DFT (PBEsol) predicts that a neutral missing antimony atom (V_Sb) in cubic K3Sb (32-atom cell) has a total spin moment per cell of 0.997 μ_B and a maximum spin magnetic moment on a single atom of 0.007 μ_B.